bixbyite indium sesquioxide (space group Ia-3), N interstitial (N_i), spin-1 center in the +1 charge state, symmetry close to C1
functional: r2SCAN on HSE06 geometries
total spin-up minus spin-down population of the In atoms: 0.06 electrons
total spin-up minus spin-down population of the N atoms: 1.10 electrons
total spin-up minus spin-down population of the O atoms: 0.84 electrons